Substitutional Ca on the Hf site paired with substitutional Y on the Hf site (Ca(Hf)–Y(Hf)) in monoclinic HfO2 (space group P21/c) was studied in HSE, where its association energy (Fermi energy at mid-gap, energy cost of separating the pair) equals -0.38 eV and its association energy (Fermi energy at the conduction band edge, energy cost of separating the pair) equals -0.38 eV.